Compound, Symmetry, System, Theory, Remark, Result
orthorhombic TiNbO4, #65, -, mBEEF, -, DOS within ~0.2 eV of EF 0.532 states/eV per atom
orthorhombic Co2C, #58, uniaxially strained by -1.2% along [100], r²SCAN, -, "DOS within ~0.2 eV of EF 0.862 states/eV per atom; E(ε) − E(0) 0.933 meV atom⁻¹; σ (uniaxial, tension positive) -2.801 GPa"
tetragonal ZrMoN, #129, pressure: 8 GPa, MN15-L, -, DOS within ~0.2 eV of EF 0.385 states/eV per atom
rhombohedral ScLiGa2, #166, using the ScCuGa2 cell parameters, GGA-PBEsol, -, "DOS within ~0.2 eV of EF 0.380 states/eV per atom; average vF 5.563 10⁵ m/s; direction-averaged Drude plasma frequency 4.482 eV; ħω_p,ab 4.417 eV; Drude plasma frequency for light polarized along c 4.611 eV; ρ × λ (directional average) 14.88 10⁻¹⁶ Ω m²"
tetragonal BaRuAs, #129, +1% (001) biaxial strain, GGA-PBEsol, -, DOS within ~0.2 eV of EF 0.725 states/eV per atom; E(ε) − E(0) 2.098 meV atom⁻¹; ⟨σ∥⟩ (tension positive) 1.218 GPa
orthorhombic TaIr2B4, #71, using the TaCo2B4 cell parameters, r²SCAN, -, DOS within ~0.2 eV of EF 0.149 states/eV per atom
CoSi2, I4/mcm, at 1.5 GPa, LDA, -, DOS within ~0.2 eV of EF 0.339 states/eV per atom
CoAgTe4, P2/m, at 0.5 GPa, BLYP, -, DOS within ~0.2 eV of EF 0.469 states/eV per atom
Ti3B4, Immm, -, HSE, -, DOS within ~0.2 eV of EF 0.230 states/eV per atom
Hf2Al, P63/mmc, -, LAK, -, DOS within ~0.2 eV of EF 0.768 states/eV per atom
tetragonal V4RhAu3, #139, -, HSE12, "doubtful: a missing or small moment may come from starting with too little spin, or none", DOS within ~0.2 eV of EF 0.440 states/eV per atom
hexagonal Ta4SiC2Sb, #187, -, HSE, -, DOS within ~0.2 eV of EF 0.314 states/eV per atom
tetragonal HfPt5Al4, #123, -, LDA, -, DOS within ~0.2 eV of EF 0.429 states/eV per atom
tetragonal SrNiZnAl2, #107, -, GGA-PBEsol, -, DOS within ~0.2 eV of EF 0.617 states/eV per atom; G_Hill 32.93 GPa; Hill-averaged Young's modulus 85.45 GPa; second-order elastic constant C11 101.5 GPa; second-order elastic constant C12 48.62 GPa; second-order elastic constant C13 57.75 GPa
In3SbSe2, Immm, at 0.5 GPa, WC, -, DOS within ~0.2 eV of EF 0.302 states/eV per atom
tetragonal Mo3Ru, #123, using the Ta3Ru cell parameters, TPSS, -, DOS within ~0.2 eV of EF 1.317 states/eV per atom; average vF 3.025 10⁵ m/s
Zn4OTe3, P-43m, -, AM05, doubtful, DOS within ~0.2 eV of EF 0.267 states/eV per atom
hexagonal Ta4Nb3, #191, -1.2% (0001) biaxial strain, LDA, -, DOS within ~0.2 eV of EF 0.914 states/eV per atom
tetragonal YCo2Ge2, #139, -3% (001) biaxial strain, HSE, -, DOS within ~0.2 eV of EF 0.245 states/eV per atom; E(ε) − E(0) 24.50 meV atom⁻¹; ⟨σ∥⟩ (tension positive) -8.823 GPa
Pd3Si2, R-3m, +1.2% biaxial strain in the (0001) plane, BLYP, -, DOS within ~0.2 eV of EF 0.461 states/eV per atom
BaAgSi, P63/mmc, -, GGA-PBEsol, -, DOS within ~0.2 eV of EF 0.801 states/eV per atom; G_Hill 21.14 GPa; Hill-averaged Young's modulus 55.85 GPa; second-order elastic constant C11 90.16 GPa; second-order elastic constant C12 53.38 GPa; second-order elastic constant C13 30.53 GPa
BaNiSn3, I4mm, +1% biaxial strain in the (001) plane, r²SCAN+SOC, -, DOS within ~0.2 eV of EF 0.375 states/eV per atom; E(ε) − E(0) 2.021 meV atom⁻¹; ⟨σ∥⟩ (tension positive) 1.131 GPa
La2MnO2, I4/mmm, -, GGA-PBEsol, not the ground state, DOS within ~0.2 eV of EF 0.923 states/eV per atom; DOS spin polarization near EF -53.68 %; G_Hill 20.14 GPa; Hill-averaged Young's modulus 53.44 GPa; second-order elastic constant C11 100.7 GPa; second-order elastic constant C12 32.93 GPa
orthorhombic W3VSi4, #47, -, r²SCAN, -, DOS within ~0.2 eV of EF 0.589 states/eV per atom